First-principles data

| formula | space group | case | theory | remark | equilibrium activation energy of diffusion by Si vacancies, from its most stable site (Ni-rich) [eV] | equilibrium activation energy of diffusion by Si vacancies, from its most stable site (Si-rich) [eV] |
|---|---|---|---|---|---|---|
| Ni1 Si1 | Pnma | Li impurity, element-rich limits at μi = μi(pure element) or where a vacancy formation energy reaches zero, other compounds neglected | RPBE on r2SCAN geometries | the same calculation in r2SCAN missed its lab check | 1.78 | 2.71 |